Task: estimate the r²SCAN result for LaZr5N8 [P21/m].
Answer: formation enthalpy -1.61 eV per atom

Q: What does r²SCAN give for Ba3Ta3O10 [Cmcm]?
A: The bulk modulus K is 130 GPa.

Task: estimate the HSE result for BaSrOCl2 [C2/m].
Answer: calculated energy gap 4.99 eV

Q: What does r²SCAN give for MgAu2F8 [P21/c]?
A: The bulk modulus K is 24 GPa.

Q: What does HSE give for La2LuAlSi2O10 [P-1]?
A: The calculated energy gap is 6.58 eV.

Task: estimate the r²SCAN result for TiRh3Al2 [P4/nmm].
Answer: mean atomic volume 13.8 Å3/atom

Q: What does r2SCAN+rVV10 give for the (101) surface of Mg8TcCd8Sn15As32 [P-4]?
A: The surface energy is 0.75 J/m^2.

Q: What does r²SCAN give for a (101)-oriented surface of LaAg35 [P4/mmm]?
A: The surface energy is 0.94 J/m^2.